First-principles data

## MnP-type NiSi (Pnma), +2.25% uniaxial strain along [010]
MS2 results
DOS near E_F (about ±0.2 eV): 0.231 states/eV per atom
energy relative to the unstrained structure: 2.512 meV/atom
stress along the uniaxial loading direction (positive for tension): 3.372 GPa

## IrZr2 (I4/mmm, no. 139)
DFT (PBEsol) results
DOS near E_F (about ±0.2 eV): 0.696 states/eV per atom
average v_F: 4.061 10⁵ m/s
polarization-averaged intraband plasma energy: 4.352 eV
in-plane Drude plasma frequency: 4.244 eV
c-axis unscreened plasma energy: 4.560 eV
(ρλ)_avg over directions: 11.55 10⁻¹⁶ Ω m²

## Cu4FeS4 (I-42m, no. 121), +3% uniaxial strain along [001]
DFT (PBEsol) results
DOS near E_F (about ±0.2 eV): 0.350 states/eV per atom
near-E_F spin polarization: 86.64 %
maximum atom-resolved spin moment: 2.913 Bohr magnetons
energy relative to the unstrained structure: 3.112 meV/atom
stress along the uniaxial loading direction (positive for tension): 2.096 GPa

## Se3TaTeW (P3m1, no. 156), +3% shear strain between [0001] and [1-100]
rVV10 results
DOS near E_F (about ±0.2 eV): 0.563 states/eV per atom
energy relative to the unstrained structure: 0.615 meV/atom
shearing stress (τ): 0.256 GPa

## Al2ZnZr (P4/mmm, no. 123), at 1.5 GPa
DFT (PBEsol) results
DOS near E_F (about ±0.2 eV): 0.241 states/eV per atom
average v_F: 8.390 10⁵ m/s

## Ti2Se3 (R-3c), +1% biaxial strain in the (0001) plane
DFT-LDA results
DOS near E_F (about ±0.2 eV): 0.768 states/eV per atom
energy relative to the unstrained structure: 1.512 meV/atom
average in-plane normal stress (+ tensile, − compressive): 1.308 GPa

## LaRu3Ta2 (P4/mmm, no. 123)
PBEsol+SOC results
DOS near E_F (about ±0.2 eV): 0.668 states/eV per atom

## fluorite-type PtAl2 (Fm-3m), -3.6% uniaxial strain along [001]
DFT-LDA results
DOS near E_F (about ±0.2 eV): 0.388 states/eV per atom
average v_F: 9.864 10⁵ m/s
energy relative to the unstrained structure: 7.306 meV/atom
stress along the uniaxial loading direction (positive for tension): -3.943 GPa